Computed values

Co7Ir3 in Amm2 by r2SCAN meta-GGA => N_3d(E<sub>F</sub>) of Co in states/(eV·Co atom) 0.87, N_5d(E<sub>F</sub>) of Ir in states/(eV·Ir atom) 0.79
tetragonal Ir<sub>2</sub>CoTa in P4/mmm, no. 123 by r2SCAN meta-GGA => ρλ along the worst axis 17.4 ×10⁻¹⁶ Ω m²
monoclinic Ga<sub>3</sub>RuY<sub>3</sub> in C2/m, no. 12 by r2SCAN meta-GGA => real dielectric function ε<sub>1</sub>(633 nm) 0.06, imaginary dielectric function ε<sub>2</sub>(633 nm) 17
BaCaSi2 in Pmc21 by r2SCAN meta-GGA => C11 98.5 GPa, C12 20.1 GPa, C13 23.6 GPa, C22 49.7 GPa, C23 26.6 GPa, C33 85.7 GPa
tetragonal Pd<sub>9</sub>Zr<sub>2</sub>Te in P4/mmm, no. 123 by r2SCAN meta-GGA => EFG tensor eigenvalue V<sub>zz</sub> for Zr -0.16 ×10²¹ V/m², EFG asymmetry (Zr) 0.00, unsigned quadrupole coupling constant (QCC) of Zr 0.676 MHz, highest NQR transition frequency for Zr 0.203 MHz
orthorhombic MgBa<sub>2</sub>S<sub>3</sub> in Pnma, no. 62 by r2SCAN+rVV10 => Bader partial charge averaged over Ba sites 1.47 e, Bader partial charge averaged over Mg sites 1.66 e, Bader partial charge averaged over S sites -1.53 e
orthorhombic Al<sub>2</sub>GaNi<sub>5</sub> in Cmmm, no. 65 by r2SCAN meta-GGA => bulk elastic modulus 189 GPa
trigonal CdBiFrCl<sub>6</sub> in P312, no. 149 by r2SCAN+rVV10 shifted to the HSE06 gap => energy at which direct absorption first reaches 1 per micrometre 5.08 eV, calculated optical absorption onset relative to E<sub>g</sub> 0.06 eV, energy at which direct absorption first reaches 10 per micrometre 5.15 eV, direct optical absorption coefficient α at λ = 589 nm 0.00 per μm, theoretical maximum power conversion efficiency of a 0.5 μm thick solar cell from direct absorption 0.0 %
trigonal OsCoBiO<sub>6</sub> in P312, no. 149 by HSE06 hybrid DFT => calculated VBM–CBM gap 0.00 eV
trigonal Nb<sub>3</sub>SeI<sub>4</sub>Cl<sub>3</sub> in P3m1, no. 156 by r2SCAN+rVV10 => volume per atom 28.2 A^3/atom
rhombohedral Sc<sub>3</sub>Se<sub>4</sub> in R-3m, no. 166 by r2SCAN+rVV10 => volume per atom 23.1 A^3/atom
C20H34N4O8Pd in P-1 by r2SCAN+rVV10 shifted to the HSE06 gap => energy at which direct absorption first reaches 1 per micrometre 4.89 eV, calculated optical absorption onset relative to E<sub>g</sub> 0.73 eV, energy at which direct absorption first reaches 10 per micrometre 4.92 eV, direct optical absorption coefficient α at λ = 589 nm 0.00 per μm, theoretical maximum power conversion efficiency of a 0.5 μm thick solar cell from direct absorption 0.0 %
LaRh2Zn3 in P6/mmm by r2SCAN meta-GGA => ρλ along the worst axis 17.1 ×10⁻¹⁶ Ω m²
monoclinic VTaSr<sub>2</sub>O<sub>6</sub> in P2<sub>1</sub>/c, no. 14 by r2SCAN+U => asymptotic Curie temperature -34 K
C3H4KN3OS3 in P-1 by r2SCAN+rVV10 => electron effective mass m<sub>e</sub>* at 2° to [10−1] 0.80 m₀, electron effective mass in a direction tilted 23 degrees from the a axis 6.2 m₀
RbB6 in Pm-3m by r2SCAN meta-GGA => imaginary part of the interband dielectric function at 0.5 eV 8.4, imaginary part of the interband dielectric function at 0.75 eV 18, imaginary part of the interband dielectric function at 1 eV 6.0, imaginary part of the interband dielectric function at 1.25 eV 2.6, imaginary part of the interband dielectric function at 1.5 eV 0.92, imaginary part of the interband dielectric function at 2 eV 0.10
rhombohedral PuU<sub>3</sub>Cs<sub>4</sub>S<sub>8</sub> in R-3m, no. 166 by r2SCAN+rVV10 => N_6d(E<sub>F</sub>) of U in states/(eV·U atom) 0.13, N_5f(E<sub>F</sub>) of U in states/(eV·U atom) 0.45, N_6d(E<sub>F</sub>) of Pu in states/(eV·Pu atom) 0.14, N_5f(E<sub>F</sub>) of Pu in states/(eV·Pu atom) 0.52, N_3p(E<sub>F</sub>) of S in states/(eV·S atom) 0.023
Y2Pt5Zn5 in Pmmm by r2SCAN meta-GGA => Fermi-level density of states 0.40 per eV per atom
MgTiZn6 in P4/mmm by r2SCAN meta-GGA => Bader partial charge averaged over Mg sites 1.59 e, Bader partial charge averaged over Ti sites 1.21 e, Bader partial charge averaged over Zn sites -0.47 e
C14H20Cl2N4O4 in P-1 by HSE06 hybrid DFT => calculated VBM–CBM gap 3.68 eV
pachnolite (NaCaAlF<sub>6</sub>·H<sub>2</sub>O) by r2SCAN meta-GGA => formation energy -3.14 eV per atom
triclinic C<sub>13</sub>H<sub>14</sub>FIN<sub>2</sub> in P-1, no. 2 by r2SCAN+rVV10 => ΔE<sub>hull</sub> 258 meV atom⁻¹, E<sub>coh</sub> 4.76 eV per atom, density 1.83 g/cm^3, formation enthalpy with spin-orbit coupling -0.087 eV per atom
orthorhombic NpAc<sub>3</sub>O<sub>7</sub> in Cmcm, no. 63 by r2SCAN meta-GGA => absolute local spin moment on Np including SOC 1.68 μB, total spin magnetization with SOC 1.85 μB per formula unit
rhombohedral BiAgS<sub>2</sub> in R-3m, no. 166 by r2SCAN meta-GGA => EFG tensor eigenvalue V<sub>zz</sub> for Ag 0.96 ×10²¹ V/m², EFG asymmetry (Ag) 0.00, EFG tensor eigenvalue V<sub>zz</sub> for Bi 3.08 ×10²¹ V/m², EFG asymmetry (Bi) 0.00, unsigned quadrupole coupling constant (QCC) of Bi 31.4 MHz, highest NQR transition frequency for Bi 5.24 MHz